formula, space group, system, method, remark, result
clean monoclinic ZrO2(001) surface, -, "O atom (in C5H7O2; bonded to C, and to Zr of the surface; accepting an H bond from O) of reacted acetylacetone (enol) (split into C5H7O2 (on Zr) and H (on O)), surface coverage 0.93 nm⁻²", HSE06 ΔSCF on r²SCAN+rVV10 geometries, "its lab check passed, but had no case like this; the surface is metastable, as it has a lower form; other products may be lower", "O 1s binding energy (referenced to the vacuum level of the adsorbate-free surface, calibrated to one measured line) 537.76 eV; XPS chemical shift of O 1s from the substrate component 2.07 eV"
a-Ga-Zn-O (cation ratio Ga:Zn = 2:1), -, "Zn atom (bonded to 4 O; 3.36 Å from the defect) at interstitial H (charge -1; as H on metal; nearest metals Ga at 1.6 Å, Zn at 1.8 Å, Ga at 3.0 Å, Ga at 3.1 Å and Ga at 3.2 Å)", LAK on r²SCAN geometries, such values missed their lab check; a learned potential made the glass; usually not the lowest form at this charge; includes a lasting rearrangement of the glass, ⁶⁷Zn quadrupole coupling constant (C_Q) 19.6 MHz
β-Si3N4(0001) terminated with 6.0 NH2 and 6.0 NH groups per nm², -, "reaction N-TaCl4* + NH3 → N-TaCl3(NH2)* + HCl (co-reactant's ligand exchange; following N-H* + TaCl5 → N-TaCl4* + HCl; the grafted Ta is bonded to one N of the surface; one surface proton has also moved), in-plane supercell area 1.50 nm²", ωB97M-V//r²SCAN+rVV10, r2SCAN+rVV10 missed its lab check on barriers; the saddle may be that of another motion, "E_act, greatest rise from an energy minimum to a first-order saddle point 1.30 eV; TS energy vs. separated reactants 0.36 eV"
(101) surface of α-cristobalite SiO2 with 4.9 Q³ silanols/nm², -, "band of the antisymmetric C-H stretch of CH3 bonded to N (the higher in wavenumber of 2 such; 4 modes per cell) at the reacting site after the step O-SiMe3* + SiH(NMe2)3 → O-SiH(NMe2)2* + SiMe3(NMe2) (earlier: SiMe3(NMe2) binds at O-H and loses NMe2 as HNMe2), 1.6 nm² per periodic cell", r²SCAN+rVV10, the product may have lower forms, mean length of the bonds involved in the stretch 1.092 Å; Cartesian IFC between the bonded atoms in the bond direction 30.0 eV/Å²
bare (111) slab of bixbyite-phase In2O3, -, "surface In atom (bonded to 5 O, and to F of the adsorbate; 0.8 Å below the adsorbate-free surface's top heavy atom; one of 2 alike) beside reacted HF (split into F (on In) and H (on O)), surface coverage 0.56 nm⁻²", r²SCAN ΔSCF on r²SCAN+rVV10 geometries, "its lab check passed, but had no case like this; its calibration, in a metal, may not carry over; other products may be lower", "In 3d5/2 binding energy (referenced to the vacuum level of the adsorbate-free surface, calibrated to one measured line) 449.58 eV"
zircon (ZrSiO4), -, "point defect V_O, spin state with total moment 1 μB for defect charge -1 and 0 μB for defect charge -2, metastable form of the defect at charge -1", r²SCAN, the spin is unsure; a lower electronic state was found; such values missed their lab check, energy released on relaxing charge state -1 from the equilibrium geometry of charge state -2 to its own 0.89 eV; Huang–Rhys factor S for relaxation in charge state -1 from the geometry of charge state -2 26; effective phonon frequency ħΩ for charge state -1 in the -1/-2 configuration coordinate diagram 26 meV; effective phonon frequency ħΩ for charge state -2 in the -1/-2 configuration coordinate diagram 29 meV; full width at half maximum of the emission band at 0 K for hole capture at charge -2 0.51 eV
"Nb(CH3)3Cl2(ads) → Nb(CH3)3Cl(ads) + Cl(ads) on NbSi2(10-12) (Si termination, H precoverage 9.8 nm⁻²)", -, slab cell with a surface area of 1.53 nm², rev-vdW-DF2, "this method missed its lab check on clean surfaces' barriers; the layer rearranges into a higher form than its reference, and a lower one may exist; the saddle has no imaginary mode on a rigid slab; the surface itself rearranges", E_a from the adsorbed reactant 0.51 eV
"polar orthorhombic HfO2 (S.G. 29, Pca21), 3.12% O site vacancies, uncompensated", -, "(001) film, -2% biaxial strain, Hf32O62 supercell, uniform polarization reversal via the tetragonal phase", GGA-PBEsol, the same calculation in r2SCAN+rVV10 missed its lab check; real films switch at far lower fields, "E_c,int from the path's maximum slope, forward direction 18.6 MV/cm; intrinsic E_c from the steepest slope of the path (backward) 18.1 MV/cm"
chlorine-passivated Ge(100)-2×1 surface with a single Cl on every dimer atom, -, "O atom (in O4Ru; bonded to Ru, and to Ge of the surface; one of 2 alike) of reacted RuO4 (inserted into a surface bond), surface coverage 0.78 nm⁻²", r²SCAN ΔSCF on r²SCAN+rVV10 geometries, "its lab check passed, but had no case like this; other products may be lower; less sure, as electrons probably drifted into a level that the hole pulls down", "O 1s binding energy (referenced to the vacuum level of the adsorbate-free surface, calibrated to one measured line) 536.01 eV"
anatase TiO2, I41/amd, "vanadium (V, which isn't a vacancy) on Ti's site, charge -1, spin 1, about C2v symmetry, nucleus: Ti with 6 O at 1.88 to 1.99 Å, 3.75 Å from the atom with the most spin, mean of 2 alike", HSE, not checked against measurements, quadrupole coupling constant eQV_zz/h for titanium-47 -9.83 MHz; electric field gradient asymmetry parameter 0.42
amorphous Ga-Zn oxide (Ga:Zn = 1:2), -, "O atom (bonded to 2 Ga and 1 Zn; 2.82 Å from the defect) at an O vacancy holding two H (charge +2; as one H on metal and a hydroxyl; the missing O was bonded to 1 Ga and 3 Zn; nearest metals Zn at 1.7 Å, Zn at 2.0 Å, Zn at 2.9 Å, Ga at 3.0 Å and Zn at 3.1 Å)", r²SCAN, "not checked against measurements; a learned potential made the glass; includes a lasting rearrangement of the glass; without the cell's charged background, about 0.2 eV higher per unit of positive charge; with the core hole its sign may differ", initial-state O 1s core-level shift (CLS) from the mean O binding energy in the defect-free film -0.13 eV; initial-state O 1s core-level shift (CLS) from the same atom's binding energy in the pristine structure 0.09 eV
polar orthorhombic (Pca21) Hf0.5Zr0.5O2 with Al on 6.25% of the cation sites and Cl on 3.12% of the anion sites, -, "stress-free, one quasi-random Hf15Zr15Al2O62Cl2 cell, single domain, axis 1 the long one and 3 along the polarization as counted from fluorite", r²SCAN+rVV10, not checked against measurements, "d33,f piezo coefficient of a clamped thin film (c-axis direction) -5.16 pm/V"